Simulation summary

lead hexafluorozirconate [Cmme] / r2SCAN / per-atom electron population of the occupied Pb(6s) states 1.9 / occupied Pb 6s band center relative to the valence band maximum -3.90 eV / per-atom electron population of the occupied Pb(6p) states 0.6 / occupied Pb 6p band center relative to the valence band maximum -3.44 eV / per-atom electron population of the occupied Zr(4d) states 1.5 / occupied Zr 4d band center relative to the valence band maximum -3.69 eV